Computed values

With r²SCAN, we obtain for a Va(As)^{0} center in KNa2Au3As2 (R-3m) (32-atom host supercell) (remark: doubtful) a total spin magnetic moment of the cell of 0.306 μ_B and a maximum local spin moment of 0.010 μ_B.
Calculations on V substituting for Ge in alpha-GeTe (R3m) (1 in 16) with r²SCAN yield a unit-cell parameter a of 4.178 Å, a length of lattice vector c of 11.02 Å, a mean dopant-site bond length (CN = 6) of 2.939 Å and a volumetric strain based on volume per atom of -1.136 %.